compound; space group; system; functional; remark; result
decomposition of Ni(CO)4* to Ni(CO)3* + CO* on H-covered Al/Ni-terminated NiAl(110) at 10.7 H/nm²; -; cell cross-section 0.94 nm^2; optB88-vdW//rev-vdW-DF2; "the same calculation in rev-vdW-DF2 missed its lab check on clean surfaces' barriers; the layer rearranges into a higher form than its reference, and a lower one may exist; the saddle has no imaginary mode on a rigid slab"; activation barrier from the adsorbed reactant 0.54 eV
4H-silicon carbide; -; As–Cl defect pair (As_Si–Cl_C), hk configuration, Si(h) and C(k) sites, total magnetic moment 1 μ_B for q = +3 and 0 μ_B for q = +2; DFT-r2SCAN; "the pair isn't bound at some charges; such values missed their lab check"; "relaxation energy (charge +3, from the geometry of charge +2) 0.52 eV; Huang Rhys factor (charge +3, from the geometry of charge +2) 18; effective phonon energy (charge +3, along the +3/+2 configuration coordinate) 24 meV; relaxation energy (charge +2, from the geometry of charge +3) 0.50 eV; Huang Rhys factor (charge +2, from the geometry of charge +3) 13; effective phonon energy (charge +2, along the +3/+2 configuration coordinate) 34 meV"
Cl loss from adsorbed AlCl3 to give AlCl2* and Cl* on the Al/Ir termination of IrAl(110) after preadsorption of 2.9 PF3/nm²; -; cell cross-section 1.02 nm^2; rev-vdW-DF2; "this method missed its lab check on clean surfaces' barriers; the clean surface's value is doubtful"; energy of the transition state less that on the clean surface, both relative to the gas 0.09 eV
wurtzite BeO; P63mc; interstitial Hf, in the lowest form on its migration path; DFT-HSE06; "a rival form or path lies close; not checked against measurements"; "lowest principal value of the elastic dipole (positive if it expands the crystal) (charge +4, Fermi level at the valence band top) 30.9 eV; middle principal value of the elastic dipole (positive if it expands the crystal) (charge +4, Fermi level at the valence band top) 33.4 eV; highest principal value of the elastic dipole (positive if it expands the crystal) (charge +4, Fermi level at the valence band top) 49.4 eV"
cleavage of the Zr–O bond by aqueous F⁻ in the Zr(OH)3-OZr(OH)3 cluster model of ZrO2; -; with 4 extra explicit water molecules and 1 M etchant, route where the new group first attaches to the metal; PBE0-D3(BJ)/SMD//B3LYP-D4; "this method missed its lab check; includes the metal's uptake of water; the metal may hold too few waters; forms with a further bridge, which can be much lower, were left out"; "Gibbs energy of the reactant complex relative to the separated reactants (25 °C) -47.7 kJ/mol; Gibbs energy of the first transition state relative to the separated reactants (Zr-F forms, 25 °C) -16.5 kJ/mol; Gibbs energy of the intermediate relative to the separated reactants (with the bond whole and a new group other than water on the metal, 25 °C) -86.4 kJ/mol; Gibbs energy of the second transition state relative to the separated reactants (Zr-O breaks, 25 °C) -35.3 kJ/mol; Gibbs energy of the product complex relative to the separated reactants (25 °C) -65.8 kJ/mol"
anatase titanium dioxide; -; Al-on-Ti substitution (Al_Ti), N↑ − N↓ equivalent to 1 μB at q = 0 and 0 μB at q = -1; DFT-HSE06; "the same atoms are lower as another defect; the host also self-traps holes; from an extrapolated curve; such barriers missed their lab check, and real ones can be far lower"; "classical capture barrier from the configuration-coordinate curves (hole capture at charge -1) 0.04 eV; Marcus capture barrier (hole capture at charge -1) 0.06 eV"
reduced-density amorphous InGaZnO4 (ρ = 5.53 g cm⁻³); -; "O atom (bonded to 3 In and 1 Zn; 3.99 Å from the defect) at an O vacancy with one H 4.3 Å away (charge +1; as H on metal; the missing O was bonded to 3 Ga and 1 Zn; the metals nearest to the vacant site are Ga at 2.1 Å, Zn at 2.2 Å, Ga at 2.4 Å, Ga at 2.5 Å and Ga at 3.1 Å)"; LAK on r²SCAN geometries; "such values missed their lab check; a learned potential made the glass; the structure isn't a minimum in HSE06"; quadrupole coupling C_Q of ¹⁷O -2.39 MHz
thermal ALD of Ir on Ir(100) from Ir(C2H4)2Cp, then H2; -; doses: 10 Pa for 2 s then 100 Pa for 10 s, with 5 s purges; a mean-field microkinetic model on r²SCAN+rVV10//rev-vdW-DF2 (worse than guessing on published processes); "this model missed its lab check; the model has no sink for the precursor's carbon, so any that stays limits growth; no growth of Ir; that may be false, as this functional puts deposition too far uphill"; net Ir growth per cycle (200 °C) 0.00 atoms/nm²
H-terminated Ge(100)-(2×1), one H per dimer atom, after substituting Br for 6.3 H per nm²; -; removal of one surface atom as GeBr4(g), 1.28 nm^2 surface supercell; RPBE//r²SCAN+rVV10; "not checked against measurements; an upper bound"; removal energy (at the easiest site found, with any ligands taken from the surface) 2.46 eV
hexagonal vanadium aluminum carbide (V2AlC); P6_3/mmc; Hf diffusing by the vacancy mechanism, replacing aluminum, with an aluminum-site vacancy as its partner; optB86b-vdW on r²SCAN geometries; the same calculation in r2SCAN missed its lab check; activation energy of diffusion at a fixed vacancy concentration 0.85 eV
α-AlF3(01-12), five-coordinated site; -; ligand transfer F* + BCl3 → Cl* + BFCl2, which hands Cl to a top Al atom (originally bonded to 5 F), 1.92 nm^2 surface supercell; RPBE//r²SCAN+rVV10; "not checked against measurements; the ligand ends on another atom"; reaction energy (from the most strongly bound state found to the separated products) 0.04 eV
amorphous indium gallium zinc oxide with an atomic ratio of In:Ga:Zn = 2:1:2; -; "In atom (bonded to 4 O and 1 H; to 6 O without the defect; 1.92 Å from the defect) at an O vacancy holding one H (charge -1; as H on metal; the missing O was bonded to 3 In and 1 Ga; nearest metals Ga at 1.8 Å, In at 2.2 Å, In at 2.4 Å, In at 2.5 Å and Ga at 3.4 Å)"; LAK on r²SCAN geometries; "such values missed their lab check, which had only other elements; a learned potential made the glass; it may ionize in a larger cell; metals trap two of the electrons, and in HSE06 such forms are almost never as stable as charge +1"; quadrupole coupling C_Q of ¹¹⁵In 236 MHz